Task: estimate the DFT-r2SCAN result for Ni4SrO8 (R-3m, no. 166).
Answer: density 4.52 g/cm³, energy above competing phases -12 meV/atom and cohesive energy 4.70 eV/atom

Task: estimate the r2SCAN+rVV10 result for ordered HgTe0.25Se0.75 (Pmn2_1, no. 31).
Answer: density 7.97 g/cm³, energy above competing phases 27 meV/atom, cohesive energy 1.90 eV/atom and states at Fermi level 0.01 per eV per atom

Q: What does DFT-r2SCAN give for double perovskite barium zinc tungstate?
A: The density is 7.67 g/cm³, the energy above competing phases is -17 meV/atom and the cohesive energy is 5.76 eV/atom.

Task: estimate the DFT-r2SCAN result for Mn4Si7 (P-4c2) (no spin).
Answer: density 5.42 g/cm³ and cohesive energy 4.38 eV/atom
Experiment gives Mn4Si7 (tetragonal Mn4Si7 type, P-4c2) a density of 5.186 g/cm³.

Q: What does DFT-r2SCAN give for CuY2CsS4 (Cmcm, no. 63)?
A: The density is 4.29 g/cm³, the energy above competing phases is -7 meV/atom and the cohesive energy is 4.98 eV/atom.

Q: What does r2SCAN+rVV10 give for Hg24Zn7RuSe32 (Fmm2)?
A: The density is 7.54 g/cm³, the energy above competing phases is 62 meV/atom, the cohesive energy is 2.25 eV/atom and the states at Fermi level is 0.07 per eV per atom.

Task: estimate the DFT-r2SCAN result for NbYCa2O6 (P2_1/c, no. 14).
Answer: density 4.55 g/cm³, energy above competing phases 10 meV/atom and cohesive energy 6.57 eV/atom

Task: estimate the DFT-r2SCAN result for Pb2Ti6O (P-3m1, no. 164).
Answer: density 7.96 g/cm³, energy above competing phases -4 meV/atom, cohesive energy 4.82 eV/atom and states at Fermi level 0.76 per eV per atom

Task: estimate the r2SCAN+rVV10 result for Zr2Te3 (C2/m, no. 12).
Answer: density 6.67 g/cm³, energy above competing phases 45 meV/atom, cohesive energy 4.93 eV/atom and states at Fermi level 0.54 per eV per atom

Q: What does DFT-r2SCAN give for Sr2CrMoO6 (Fm-3m)?
A: The density is 5.83 g/cm³, the energy above competing phases is -13 meV/atom, the cohesive energy is 5.75 eV/atom and the states at Fermi level is 0.21 per eV per atom.

Task: estimate the r2SCAN+rVV10 result for Si2Te (I-42m, no. 121).
Answer: density 3.93 g/cm³, energy above competing phases 128 meV/atom and cohesive energy 3.97 eV/atom

Q: What does DFT-r2SCAN give for Pt3Co3Ti2 (Pmmm, no. 47)?
A: The density is 13.28 g/cm³, the energy above competing phases is 6 meV/atom, the cohesive energy is 5.70 eV/atom and the states at Fermi level is 0.30 per eV per atom.

Q: What does r2SCAN+rVV10 give for SnTl4I6 (Pbam, no. 55)?
A: The density is 6.63 g/cm³, the energy above competing phases is -5 meV/atom and the cohesive energy is 2.62 eV/atom.

Task: estimate the r2SCAN+U result for Sc7V9O24 (P1).
Answer: density 4.35 g/cm³ and energy above competing phases 13 meV/atom

Task: estimate the DFT-r2SCAN result for BaCr2O4 (Pmmn).
Answer: density 5.40 g/cm³, energy above competing phases -61 meV/atom and cohesive energy 5.53 eV/atom
Measurements on BaCr2O4 (orthorhombic) find a density of 4.9 g/cm³.

Task: estimate the DFT-r2SCAN result for LiScSiO4 (Pnma).
Answer: density 3.20 g/cm³, energy above competing phases -14 meV/atom and cohesive energy 6.32 eV/atom